Simulation summary

At the r2SCAN level, Gd8Y4Al17Si3O45N3 [P1] shows a B_0 of 186 GPa. According to constrained RPA (on r2SCAN's bands without spin), Cu2 Mo3 O12 [R-3c] (bands: r2scan) has an on-site Coulomb repulsion U in the frontier d bands from constrained RPA of 1.9 eV, an on-site exchange interaction J of the frontier d bands in the constrained random-phase approximation of 0.29 eV, a U/W (cRPA, frontier d bands) of 3.65 and an energy needed to transfer an electron from one ion to another, normalized by its orbitals' broadening from hopping of 3.65. At the r2SCAN level, Hf1 V2 (10-11) [P63/mmc] shows an E_surf of 2.20 J/m^2. According to r2SCAN+rVV10, monoclinic tantalum trisulfide has a density of 6.14 g/cm^3, a decomposition energy (negative if stable) of -58 meV atom⁻¹, a cohesive energy (E_coh) of 5.36 eV per atom and an electronic density of states at the Fermi level N(E_F) of 0.10 per eV per atom. Experiment gives it a density of 6.2 g/cm³ (monoclinic, X-ray diffraction).